Formula	System	Theory	Remark	IE from the bulk valence band edge (two-face mean) [eV]
freestanding HfO2 membrane with (100) faces and 8 cation layers, derived from the tetragonal P42/nmc polymorph	3.6 × 3.6 × 5.2 Å cell setting, surface peroxide formed by adding 1 O per face per 37 Å² cell	HSE06 on r2SCAN+rVV10 geometries	this method missed its lab check; it may have no barrier to the lower form; only metastable; the k-mesh can miss a band edge	7.77
a free-standing (110) film of 8 cation layers cut from monoclinic (P21/c) ZrO2	with 1 NH3 taken up on each face per 39 Å² cell	r2SCAN+rVV10	the same calculation in HSE06 missed its lab check; sensitive to the arrangement of H; the k-mesh can miss a band edge	4.88